Q: What does r²SCAN give for hexagonal AuCu (P-6m2, hexagonal)?
A: The density of states within about 0.2 eV of the Fermi energy is 0.285 states/eV per atom and the ⟨vF⟩ is 11.77 10⁵ m/s.

Task: estimate the optB88-vdW result for a (110)-oriented L21 NbRu2Al surface (slab thickness = 4.3 Å).
Answer: density of states within about 0.2 eV of the Fermi energy 0.858 states/eV per atom

Q: What does MS2 give for 4H-Ag (P6_3/mmc, hexagonal)?
A: The density of states within about 0.2 eV of the Fermi energy is 0.273 states/eV per atom and the ⟨vF⟩ is 13.52 10⁵ m/s.

Task: estimate the GGA-PBE result for a sheet of HfNbS4 (P2/m) (1 layer).
Answer: density of states within about 0.2 eV of the Fermi energy 0.408 states/eV per atom

Task: estimate the GGA-PBE result for the (101) surface of PtAu (P4/mmm) (3.7 Å film).
Answer: density of states within about 0.2 eV of the Fermi energy 1.448 states/eV per atom

Task: estimate the PBE+rVV10L result for a sheet of Ti3SnS8 (P-3m1) (1 layer) (remark: doubtful).
Answer: density of states within about 0.2 eV of the Fermi energy 0.075 states/eV per atom

Q: What does GGA-PBEsol give for a (110)-oriented cubic Ra surface (Im-3m, cubic) (slab thickness = 7.2 Å)?
A: The density of states within about 0.2 eV of the Fermi energy is 1.243 states/eV per atom.

Task: estimate the GGA-PBE result for the (110) surface of Zr2PtZn (P4mm) (4.7 Å film).
Answer: density of states within about 0.2 eV of the Fermi energy 0.868 states/eV per atom